* HfZrNi2Sn2 (R3m), +4.5% biaxial strain in the (11-20) plane: AM05 (remark: doubtful: the gap is so narrow that the bands may be crossed or inverted) computed smallest direct gap 0.431 eV
* InGaAl4N6 (Cm), -3% biaxial strain in the (010) plane: HSE06@PBE computed smallest direct gap 3.666 eV
* CuSbPCl (P3m1), -0.75% biaxial strain in the (0001) plane: r2SCAN+D3(BJ) computed smallest direct gap 0.949 eV
* La2GaScO6 (P4/mmm), at 20 GPa: DFT-r2SCAN computed smallest direct gap 3.364 eV